| crystal | case | theory | remark | result |
|---|---|---|---|---|
| H-transfer step from adsorbed CC(O)CCHO to the Ir(100) surface, CC(O)CCHO* → CC(O)CCO* + H* | - | harmonic transition-state theory on rev-vdW-DF2 | this method missed its lab check on barriers | log10(k1/s⁻¹), forward step, T = 200 °C 3.7; log10(k1/s⁻¹), forward step, T = 300 °C 5.5; log10(k1/s⁻¹), forward step, T = 400 °C 6.7; log10 kb (s⁻¹ per site, unit coverages) at 300 °C 4.4 |
| the reaction MoO2(acac)2* → MoO(acac)2* + O* on Mo(321) precovered with 5.4 Si per nm² | 1.67 nm² cell, acac: acetylacetonate | harmonic transition-state theory on r2SCAN+rVV10//rev-vdW-DF2 | the same calculation in rev-vdW-DF2 missed its lab check on clean surfaces' barriers; may be too fast, as any rise to the separated fragments isn't counted | log10(k1/s⁻¹), forward step, T = 200 °C 10.6; log10(k1/s⁻¹), forward step, T = 300 °C 10.9; log10(k1/s⁻¹), forward step, T = 400 °C 11.1; log10 γ at 300 °C, γ = reaction probability per gas-surface collision 0.0 |
| transfer of the cyclo[C(CHCH₃)CHCHCHCH] ligand from Rh(cyclo[C(CHCH₃)CHCHCHCH])(chd)* to the Rh(100) surface, leaving Rh(chd)* | chd: 1,3-cyclohexadiene | harmonic transition-state theory on rev-vdW-DF2 | this method missed its lab check on barriers; a bond is so stretched that an adsorbate may be little more than its pieces; an adsorbate's ring lies on the surface, and has nearly left its metal; the barrier may be far too high, as the path may not begin at the reactant's lowest pose; the path may not begin at the reactant's pose; DFT didn't follow the whole path | log10(k1/s⁻¹), forward step, T = 200 °C 7.7; log10(k1/s⁻¹), forward step, T = 300 °C 8.6; log10(k1/s⁻¹), forward step, T = 400 °C 9.2 |
| the reaction Ru(EtCp)(dmpd)* → Ru(dmpd)* + (EtCp)* on Ru(10-15) precovered with 1.2 dmpd per nm² | 1.69 nm² cell, dmpd: 2,4-dimethylpentadienyl | harmonic transition-state theory on RPBE//rev-vdW-DF2 | the barrier may be far too high, as the path may not begin at the reactant's lowest pose; may be too fast, as any rise to the separated fragments isn't counted; the reactant is unbound in this method, so this means little | log10(k1/s⁻¹), forward step, T = 200 °C 3.8; log10(k1/s⁻¹), forward step, T = 300 °C 5.4; log10(k1/s⁻¹), forward step, T = 400 °C 6.5 |
| the reaction AlF2* → AlF* + F* on Al-terminated NiAl(100) | - | harmonic transition-state theory on RPBE//rev-vdW-DF2 | - | log10(k1/s⁻¹), forward step, T = 200 °C 9.2; log10(k1/s⁻¹), forward step, T = 300 °C 9.9; log10(k1/s⁻¹), forward step, T = 400 °C 10.3; log10 kb (s⁻¹ per site, unit coverages) at 300 °C 5.0 |
| RuH(PF₃)* → RuH* + PF₃* on Al/Ru-terminated RuAl(110) | - | harmonic transition-state theory on optB88-vdW//rev-vdW-DF2 | the same calculation in rev-vdW-DF2 missed its lab check on barriers; a ligand is bound by another atom than usual; the saddle has no imaginary mode on a rigid slab | log10(k1/s⁻¹), forward step, T = 200 °C 11.5; log10(k1/s⁻¹), forward step, T = 300 °C 11.7; log10(k1/s⁻¹), forward step, T = 400 °C 11.9 |